According to PBEsol, a periodically ordered alloy containing 1 W_Cu per 16 Cu lattice sites in Cu (Fm-3m) (neutral Cu15W cell with Im-3m symmetry, [110] tension, lateral contraction and shears free to relax) has a true tensile stress (at 1% tensile strain) of 1.34 GPa, a true tensile stress (at 2.5% tensile strain) of 3.00 GPa, a true tensile stress (at 5% tensile strain) of 4.61 GPa, a true tensile stress (at 6.2% tensile strain) of 4.88 GPa, a true tensile stress (at 7% tensile strain) of 4.98 GPa and a true tensile stress (at 7.5% tensile strain) of 4.91 GPa. According to r2SCAN, ZnS (F-43m) (in tension along [110], other stresses relaxed) has a true tensile stress (at 30% tensile strain) of 11.7 GPa and a true tensile stress (at 32.5% tensile strain) of 11.5 GPa. At the PBEsol level, ScAl3 (Pm-3m) (L1_2 structure, uniaxial tension along [210], all other stress components relaxed) shows a true tensile stress (at 15% tensile strain) of 11.2 GPa, a true tensile stress (at 17.5% tensile strain) of 11.4 GPa, a true tensile stress (at 18.8% tensile strain) of 11.2 GPa and a true tensile stress (at 20% tensile strain) of 8.04 GPa. At the RPBE level, Nb (Im-3m) (tensile axis ∥ [111], all other σij = 0) shows a true tensile stress (at 1% tensile strain) of 0.53 GPa, a true tensile stress (at 2.5% tensile strain) of 1.42 GPa, a true tensile stress (at 5% tensile strain) of 2.34 GPa, a true tensile stress (at 7.5% tensile strain) of 4.04 GPa, a true tensile stress (at 10% tensile strain) of 6.69 GPa and a true tensile stress (at 12.5% tensile strain) of 9.54 GPa. At the PBEsol level, MoP (P-6m2) (WC-type structure, in tension along [0001], other stresses relaxed) shows a true tensile stress (at 15% tensile strain) of 31.6 GPa. According to PBEsol, NbN (Fm-3m) (uniaxial strain ⊥ (111), zero transverse strain) (remark: in r2SCAN the structure is unstable, or nearly so, even before it's strained) has a true tensile stress (at 54% tensile strain) of 85.6 GPa, a true tensile stress (at 57% tensile strain) of 84.9 GPa and a true tensile stress (at 60% tensile strain) of 83.6 GPa. At the PBEsol level, PtAl2 (Fm-3m) (fluorite-type structure, in uniaxial strain normal to (100), lateral lattice held) (remark: past the first instability in r2SCAN) shows a true tensile stress (at 27% tensile strain) of 27.1 GPa, a true tensile stress (at 30% tensile strain) of 28.4 GPa, a true tensile stress (at 33% tensile strain) of 29.5 GPa, a true tensile stress (at 36% tensile strain) of 30.4 GPa, a true tensile stress (at 39% tensile strain) of 30.9 GPa and a true tensile stress (at 42% tensile strain) of 31.3 GPa. According to PBEsol, V (Im-3m) (tensile axis ∥ [100], all other σij = 0) has a true tensile stress (at 1% tensile strain) of 1.89 GPa, a true tensile stress (at 2.5% tensile strain) of 4.61 GPa and a true tensile stress (at 5% tensile strain) of 8.73 GPa. According to r2SCAN, Pd (Fm-3m) (in tension along [100], other stresses relaxed) (remark: a lower, probably false magnetic state was set aside; past the first instability in r2SCAN) has a true tensile stress (at 22.5% tensile strain) of 20.7 GPa, a true tensile stress (at 25% tensile strain) of 22.0 GPa, a true tensile stress (at 27.5% tensile strain) of 22.9 GPa, a true tensile stress (at 30% tensile strain) of 23.6 GPa, a true tensile stress (at 32.5% tensile strain) of 24.0 GPa and a true tensile stress (at 35% tensile strain) of 24.3 GPa.